Simulation summary

- YBiSn2O7 (yttrium bismuth tin oxide) in Imma: a fit to the RPA's screening (on r2SCAN's bands) inverse screening radius 1.40 Å⁻¹
- GeSi7 in P-43m: r2SCAN meta-GGA a-axis lattice thermal conductivity at 300 K (r2SCAN, phonon BTE) 68.61 W/m·K, κ_lat,b (300 K, BTE, r2SCAN) 68.61 W/m·K, r2SCAN BTE lattice thermal conductivity along c at 300 K 68.61 W/m·K, Λ_50 at 300 K (phonon BTE, r2SCAN) 334.4 nm, average lattice thermal conductivity κ_L at 300 K without isotope scattering (Boltzmann transport equation, r2SCAN) 76.44 W/m·K, relative weight of four-phonon processes in the scattering of heat-conducting phonons at 300 K (r2SCAN Boltzmann transport) 5.1 %